Formula	System	Theory	Remark	Mean absolute nuclear quadrupole coupling constant C_Q of indium-115 across 6 sites where that atom is indium [MHz]	Minimum magnitude of the ¹¹⁵In quadrupolar coupling constant C_Q over 6 In sites [MHz]	Maximum magnitude of the ¹¹⁵In quadrupolar coupling constant C_Q over 6 In sites [MHz]	SD (1σ) of abs(C_Q) for ¹¹⁵In over 6 In sites [MHz]
amorphous InGaZnO₄ with a low mass density of 5.24 g cm⁻³	metal atom (of those within 4 Å) whose 1s level changes most at an O vacancy (charge +2)	HSE06 on r²SCAN geometries	such values missed their lab check, which had only other elements; a learned potential made the glass; some sites aren't minima in HSE06; some sites include a lasting rearrangement of the glass	392	282	703	158